DFT results

At the r2SCAN meta-GGA level, LiCd2GaO4 (I-4) shows a formation energy from the elements of -1.67 eV/atom. At the r2SCAN+U+rVV10 level, FeCl4 (Cmmm) shows a ρλ along the worst axis of 369 ×10⁻¹⁶ Ω m². According to r2SCAN meta-GGA, Ca2AgAtO6 (R3) has an Ag 4d orbital occupancy per atom of 9.7, an occupied Ag 4d band center relative to the Fermi level of -2.11 eV, an At 6p orbital occupancy per atom of 1.6, an occupied At 6p band center relative to the Fermi level of -6.20 eV, an O 2p orbital occupancy per atom of 5.0 and an occupied O 2p band center relative to the Fermi level of -2.72 eV. At the r2SCAN meta-GGA level, Ti2NbAu (P4/mmm) shows a Ti-3d N(EF) per eV per Ti atom of 1.07, a Nb-4d N(EF) per eV per Nb atom of 1.33 and an Au-5d N(EF) per eV per Au atom of 0.22.